Task: estimate the PBE+U result for Sr2IrNiO6 (space group I4/m).
Answer: volume 13 Å³/atom

Q: What does PET-OMat-S (machine-learned potential) give for FePd (space group R-3m) (-2% biaxial strain in the (10-10) plane)?
A: The volume is 14 Å³/atom.

Task: estimate the MACE-MPA-0 (machine-learned potential) result for AlN.
Answer: bulk modulus 176 GPa
When it is measured, the bulk modulus is 210.1 GPa (wurtzite, Brillouin scattering).

Task: estimate the PET-MAD-S 1.6 (machine-learned potential) result for ordered In0.25Ga0.75P (space group Cm) (ε_biax = +3.6% in the (100) plane, all other strains zero).
Answer: energy relative to the unstrained cell 29.64 meV/atom and mean in-plane stress, positive in tension 5.717 GPa